{"formula": "MnSbTe4", "sg": "C2/m", "xc": "r²SCAN+rVV10", "nearest-neighbour Mn–Te distance [angstrom]": 2.76, "nearest-neighbour Sb–Te distance [angstrom]": 2.99}
{"formula": "Ca2ZnN2", "sg": "I4/mmm", "xc": "DFT-r2SCAN", "nearest-neighbour Zn–N distance [angstrom]": 1.82, "nearest-neighbour Ca–N distance [angstrom]": 2.39}
{"formula": "Nb3ReSe8", "sg": "Cm", "xc": "r²SCAN+rVV10", "nearest-neighbour Re–Se distance [angstrom]": 2.51, "nearest-neighbour Nb–Se distance [angstrom]": 2.55}
{"formula": "InF", "sg": "Pbcm", "xc": "r²SCAN+rVV10", "nearest-neighbour In–F distance [angstrom]": 2.30}
{"formula": "Gd2Ti2O7", "sg": "C2/m", "xc": "DFT-r2SCAN", "nearest-neighbour Ti–O distance [angstrom]": 1.82, "nearest-neighbour Gd–O distance [angstrom]": 2.26}
{"formula": "BaLa4Cu4FeO13", "sg": "P4/m", "xc": "r²SCAN+U", "nearest-neighbour Cu–O distance [angstrom]": 1.86, "nearest-neighbour Fe–O distance [angstrom]": 1.96, "nearest-neighbour La–O distance [angstrom]": 2.47, "nearest-neighbour Ba–O distance [angstrom]": 2.95}
{"formula": "PdTeSe4", "sg": "C2/m", "xc": "r²SCAN+rVV10", "nearest-neighbour Pd–Se distance [angstrom]": 2.54, "nearest-neighbour Te–Se distance [angstrom]": 2.79}
{"formula": "Bi2O2Se", "sg": "C2/c", "xc": "r²SCAN+rVV10", "nearest-neighbour Bi–O distance [angstrom]": 2.19, "nearest-neighbour Bi–Se distance [angstrom]": 2.93}